[r²SCAN] hexagonal K₃GdSi₂O₇ (P6₃/mcm, hexagonal): per-atom electron population of the occupied K(3p) states = 6.0, occupied K 3p band centre relative to the VBM = -12.10 eV, per-atom electron population of the occupied Gd(5d) states = 1.2, occupied Gd 5d band centre relative to the VBM = -2.67 eV, per-atom electron population of the occupied Gd(4f) states = 7.1, occupied Gd 4f band centre relative to the VBM = -1.89 eV
[r²SCAN] rhombohedral BaAu₅In (R3̄m, rhombohedral): per-atom electron population of the occupied Ba(5p) states = 6.0, mean energy of the filled barium 5p states measured from the Fermi level = -13.63 eV, per-atom electron population of the occupied Au(5d) states = 9.7, mean energy of the filled gold 5d states measured from the Fermi level = -4.49 eV, per-atom electron population of the occupied In(5s) states = 1.5, mean energy of the filled indium 5s states measured from the Fermi level = -5.50 eV
[r²SCAN] monoclinic MgIn₄Ga (C2/m, monoclinic): per-atom electron population of the occupied Ga(4p) states = 1.9, mean energy of the filled gallium 4p states measured from the Fermi level = -3.37 eV
[r²SCAN] monoclinic CuAlSeS (Cc, monoclinic): per-atom electron population of the occupied Cu(3d) states = 9.8, occupied Cu 3d band centre relative to the VBM = -1.60 eV, per-atom electron population of the occupied Al(3p) states = 1.6, per-atom electron population of the occupied Se(4p) states = 4.8, occupied Se 4p band centre relative to the VBM = -3.70 eV, per-atom electron population of the occupied S(3p) states = 4.8
[r²SCAN] monoclinic Ca₃In₃Ga (C2/m, monoclinic): per-atom electron population of the occupied Ga(4p) states = 2.7, mean energy of the filled gallium 4p states measured from the Fermi level = -2.53 eV
[r²SCAN] tetragonal La₂ScAg₂ (P4/mbm, tetragonal): per-atom electron population of the occupied La(5d) states = 2.5, mean energy of the filled lanthanum 5d states measured from the Fermi level = -1.45 eV, per-atom electron population of the occupied La(4f) states = 0.1, mean energy of the filled lanthanum 4f states measured from the Fermi level = -1.38 eV, per-atom electron population of the occupied Sc(3d) states = 1.5, mean energy of the filled scandium 3d states measured from the Fermi level = -0.75 eV
[r²SCAN+U] triclinic Li₄MnNb₂WO₁₂ (P1, triclinic): per-atom electron population of the occupied Mn(3d) states = 4.8, occupied Mn 3d band centre relative to the VBM = -3.59 eV, per-atom electron population of the occupied Nb(4d) states = 2.5, occupied Nb 4d band centre relative to the VBM = -3.66 eV, per-atom electron population of the occupied W(5d) states = 2.9, occupied W 5d band centre relative to the VBM = -4.69 eV
[r²SCAN] Ni2Pt (Cmcm): per-atom electron population of the occupied Ni(3d) states = 8.8, mean energy of the filled nickel 3d states measured from the Fermi level = -2.18 eV, per-atom electron population of the occupied Pt(5d) states = 9.0, mean energy of the filled platinum 5d states measured from the Fermi level = -3.91 eV
[r²SCAN] monoclinic K₂TiSi₆O₁₅ (P2₁, monoclinic): per-atom electron population of the occupied O(2p) states = 5.2, occupied O 2p band centre relative to the VBM = -2.80 eV
[r²SCAN+rVV10] triclinic C₁₀H₁₆O₅ (P1, triclinic): per-atom electron population of the occupied C(2p) states = 2.7, occupied C 2p band centre relative to the VBM = -4.63 eV, per-atom electron population of the occupied H(1s) states = 0.7, occupied H 1s band centre relative to the VBM = -4.73 eV, per-atom electron population of the occupied O(2p) states = 4.5, occupied O 2p band centre relative to the VBM = -3.31 eV
[r²SCAN+rVV10] tetragonal La₈SiAs₅ (I4̄, tetragonal): per-atom electron population of the occupied La(5d) states = 2.1, per-atom electron population of the occupied La(4f) states = 0.2, mean energy of the filled lanthanum 4f states measured from the Fermi level = -1.83 eV, per-atom electron population of the occupied Si(3p) states = 2.9, mean energy of the filled silicon 3p states measured from the Fermi level = -1.59 eV, per-atom electron population of the occupied As(4s) states = 1.5
[r²SCAN] orthorhombic Y₄Cu₃Zn (Pmmm, orthorhombic): per-atom electron population of the occupied Y(4d) states = 2.3, mean energy of the filled yttrium 4d states measured from the Fermi level = -1.94 eV, per-atom electron population of the occupied Cu(3d) states = 9.7, mean energy of the filled copper 3d states measured from the Fermi level = -3.14 eV, per-atom electron population of the occupied Zn(3d) states = 9.9, mean energy of the filled zinc 3d states measured from the Fermi level = -7.31 eV